crystal; space group; case; theory; remark; surface energy per unit area [J/m^2]
Rb4Ga4Ge19; P-43n; (210) surface; r²SCAN; may be polar; 0.8
rhombohedral Zn9Cu6Mg2Ca2; No. 166; (01-11)-oriented surface; r²SCAN; -; 1.1